Compound  Space group  System  Theory  Remark  Result
tetragonal lead titanate  -  Nb on the Ti site (Nb_Ti)  r2SCAN meta-GGA  -  Bader charge of the Nb atom (defect charge +1) 2.81 e
amorphous Ga2O3 (a-Ga2O3)  -  Ga atom (neighbours O at 1.87, 1.92, 1.92 and 1.92 Å; nearest metal Ga at 2.77 Å; 1.81 Å from the defect) at an O vacancy (charge +1; the missing O was bonded to 3 Ga; nearest metals Ga at 1.5 Å, Ga at 1.8 Å, Ga at 2.3 Å, Ga at 3.2 Å and Ga at 3.3 Å)  r2SCAN meta-GGA  not checked against measurements; a learned potential made the glass; this method's Ga and In couplings were 30 to 70% too small in two measured radicals; the isotropic part lacks core polarization; this form is never the stable one in HSE06  isotropic ⁶⁹Ga hyperfine coupling 758 MHz; principal ⁶⁹Ga hyperfine value (smallest in size) 707 MHz; principal ⁶⁹Ga hyperfine value (middle in size) 711 MHz; principal ⁶⁹Ga hyperfine value (largest in size) 855 MHz
dimolybdenum carbide  Pbcn  -  r2SCAN meta-GGA  -  mean Bader charge of Mo 0.77 e; mean Bader charge of C -1.54 e
the gas-phase dissociative ionization e⁻ + TaH2F2 → TaH2F + F⁺ + 2 e⁻  -  -  ωB97M-V//ωB97X-D3(BJ)  not checked against measurements  thermochemical threshold energy at 0 K 24.10 eV
gas-phase reaction Rh(allyl)3 → Rh(allyl)2 + allyl  -  -  a collision-limit estimate on ωB97M-V//PBE0-D3(BJ)  not checked against measurements; unsure, as CCSD(T) disagrees  log10 of an upper bound on the high-pressure rate constant in s⁻¹ (200 °C) -2.6; log10 of an upper bound on the high-pressure rate constant in s⁻¹ (300 °C) 1.3; log10 of an upper bound on the high-pressure rate constant in s⁻¹ (400 °C) 4.0
intermediate in the aqueous cleavage of the Si-Si bond of Si(SiH3)(OH)2-SiH3 (a cluster model of silicon) by HF with HCl  -  3 further explicit waters, etchant at 1 mol/L, its parts already together, associative path; at this point: adduct  ωB97M-V/SMD//B3LYP-D4  -  Si-Si Wiberg bond order (bond to the leaving group) 0.80; intrinsic atomic orbital charge on the central Si 1.22 e; intrinsic atomic orbital charge on the leaving Si 0.14 e; Si-F Wiberg bond order (new bond) 0.40
gas-phase reaction ZrMe(NMe2)3 → Zr(NMe2)3 + Me  -  -  a collision-limit estimate on CCSD(T)//PBE0-D3(BJ)  not checked against measurements  log10 of an upper bound on the high-pressure rate constant in s⁻¹ (200 °C) -15.8; log10 of an upper bound on the high-pressure rate constant in s⁻¹ (300 °C) -9.9; log10 of an upper bound on the high-pressure rate constant in s⁻¹ (400 °C) -5.8
amorphous In-Ga-Zn oxide (In:Ga:Zn = 2:2:1)  -  Ga atom (bonded to 5 O at 1.87 to 2.12 Å), defect-free, quenched sample 6  r²SCAN with semicore states  such values missed their lab check; a learned potential made the glass  quadrupole coupling C_Q of ⁷¹Ga 17.8 MHz